First-principles data

Formula; Case; Method; Remark; Optical (+2 → +1) transition level above the monolayer WSe2 VBM [eV]; Franck-Condon shift in the final state of the +2 → +1 charge transition [eV]; Optical (+1 → +2) transition level above the monolayer WSe2 VBM [eV]; Franck-Condon shift in the final state of the +1 → +2 charge transition [eV]; Configuration coordinate displacement ΔQ for the +2/+1 transition [amu^½ Å]
near-interface V_W in a-HfO2/1L WSe2; 3.2 Å into monolayer WSe2 from interface 1, site bonded to 6 Se; HSE06+D3(BJ); "one site in one model; the carrier is trapped on other atoms nearby; the defect moves or rebonds away from this site; this method missed its lab check"; 0.47; 0.18; 0.05; 0.25; 2.3